Computed values

With r2SCAN meta-GGA, we obtain for Ir segregated to the coincidence interface between Mo(001) and TiN(001) (0.79 nm² of interface per solute atom, surface cell ratio 8:9, relative rotation 45°, residual TiN strain -0.7% / -0.7%) (remark: this method missed its lab check; an idealized interface, with no sites tried inside the TiN; may not be fully relaxed) a free-surface minus interface segregation energy per solute atom (Rice-Wang, negative = embrittling), with the solute on the Mo fracture surface of 1.33 eV and a change in work of separation per unit area (solute on the Mo fracture surface) of 0.27 J/m^2.
Calculations on Sn at the (11-24)[1-100] symmetric tilt grain boundary in hcp Ru (one solute atom per 0.65 nm²) with RPBE (remark: only its sign in r2SCAN was checked against measurements) yield a Rice-Wang change in cleavage work per impurity atom (negative when embrittling), impurity at its minimum-energy site on either cleaved surface of -2.02 eV.